crystal  symmetry  case  functional  remark  result
GeSiSn  No. 156  -  PBE+D3(BJ)  -  V/N 26 Å3/atom
Ti2SiGeO8  Immm  +1% biaxial strain in the (001) plane  HSE06  -  theoretical band gap 2.8 eV
BaLa2TiO6  R32  -  r2SCAN  -  theoretical band gap 2.6 eV
MnBi2Se2Te2  R3m  +2% biaxial strain in the (0001) plane  r2SCAN+rVV10  -  magnetic moment per atom 0.7 Bohr magnetons per atom
Sr3YNiO6  R-3c  -  r2SCAN  -  maximum spin magnetic moment on a single atom 1.040 μB
BiFeO6PbSr  No. 216  at 4 GPa  r2SCAN  -  density of electronic states g(E) within roughly 0.2 eV on either side of the Fermi level 0.105 states/eV per atom; electron spin polarization in an energy window around E_F 35.93 %; maximum spin magnetic moment on a single atom 2.835 μB
SiGe  R-3m  on the lattice of SiSn  optB88-vdW  -  Hill-averaged shear modulus G_H 33.32 GPa; Hill-averaged Young's modulus 57.83 GPa; C11 60.85 GPa; C12 -6.69 GPa; C13 -8.38 GPa; C33 62.41 GPa
HfVO4  P-4m2  at 20 GPa  MACE-MPA-0 (machine-learned potential)  -  V/N 10 Å3/atom
BaBiHfP  No. 160  -  PBE  -  density of electronic states g(E) within roughly 0.2 eV on either side of the Fermi level 0.428 states/eV per atom; avg. Fermi velocity v_F 4.950 10⁵ m/s
Au2Ni3Sn2  No. 12  +0.75% uniaxial strain along [001]  revPBE  -  density of electronic states g(E) within roughly 0.2 eV on either side of the Fermi level 0.682 states/eV per atom
TiTaAl4  Imma  +3% uniaxial strain along [010], other dimensions held  MACE-MPA-0 (machine-learned potential)  -  E(ε) − E(0) 7.948 meV atom⁻¹; uniaxial stress (tension positive) 5.173 GPa
Ge4NiPt2Zr  No. 6  +2% uniaxial strain along [010]  PBEsol  -  V/N 17 Å3/atom
Al3LaPt  No. 107  -  r2SCAN  -  V/N 20 Å3/atom
lithium tetrachlorogallate  No. 12  -  PBE+D3(BJ)  -  minimum first-shell distance around Ga 2.293 Å; maximum distance from Ga to its first-shell neighbors 2.458 Å
AlBNP  No. 187  -  LDA  -  lowest q = 0 optical phonon frequency ν_opt (minus sign if imaginary) 51.42 cm^-1
orthorhombic lead zirconate  -  -  LDA  -  theoretical band gap 2.7 eV
O6PbSn2Sr  No. 25  -  PBE  doubtful  hole effective mass (harmonic mean over directions) 1.679 m_0
S5Se3Sn2Zr2  No. 6  -  r2SCAN  doubtful: it includes the strain energy of another functional's geometry  E_f -1.0 eV/atom
CO4Sn  No. 82  +1.2% biaxial strain in the (001) plane  PBE0@PBE  -  theoretical lowest direct bandgap 5.589 eV
HfO6SiSn  No. 3  +2% biaxial strain in the (001) plane, other dimensions held  HSE06@PBE  -  theoretical lowest direct bandgap 4.910 eV
HfZr2TiO8  Pm  -3% biaxial strain in the (001) plane  r2SCAN  -  theoretical band gap 4.2 eV
iron telluride  -  isolated sheet  MS2  -  magnetic moment per atom 1.0 Bohr magnetons per atom
AlGaO3  No. 148  -  LDA  -  E_f -2.9 eV/atom
strontium zirconate  No. 221  on the lattice of SrRuO3  HSE06  -  theoretical lowest direct bandgap 5.333 eV